First-principles data

Compound, System, Functional, Remark, "Apparent activation barrier, referenced to the gas-phase reactant [eV]"
surface reaction BH2I_ads → BHI_ads + H_ads on single-crystal Mo(111), -, optB88-vdW//rev-vdW-DF2, "the same calculation in rev-vdW-DF2 missed its lab check; the path may rise further; only an estimate, as no saddle converged; a reactant or product has no intact minimum; further bonds break past the saddle", -0.65
reaction Ru(acac)2(CO)2* → Ru(acac)2(CO)* + CO* on Ru(0001) precovered with 5.7 NH per nm², "1.59 nm² cell, acac: acetylacetonate", rev-vdW-DF2, this method missed its lab check on clean surfaces' barriers; any barrier to entering the layer is left out, -2.07
the reaction Rh(acac)3* → Rh(CH3C(O)CHC(CH2)O)(acac)2* + H* on Rh(111), acac: acetylacetonate, RPBE//rev-vdW-DF2, -, 2.06